Simulation summary

The initial uptake of tricarbonyl(trimethylenemethane)ruthenium after the inhibitor acetic acid (100 Pa; a layer with a one-molecule gap in each cell wherever it stays) on a-MoO$_3$ vs. a-SiO$_2$ substrate pair (the former modeling Mo native oxide with 4.1 OH/nm², the latter with 4.1 OH/nm²) (precursor gas at 10 Pa) was studied in transition-state theory on HSE06-D3(BJ)//r2SCAN+rVV10 (no better than guessing on published processes) (remark: r2SCAN+rVV10 missed its lab check on sticking probabilities; first steps on ideal surfaces, not a film's selectivity; one patch of a glass that a learned potential made; the reference surface relaxed to a lower form; the slab has a lower form; this approach missed its lab check on selectivity; uptake on oxidised Mo is rough), where its log10 of the uptake rate on oxidised Mo over that on SiO2 (150 °C) equals 4.2.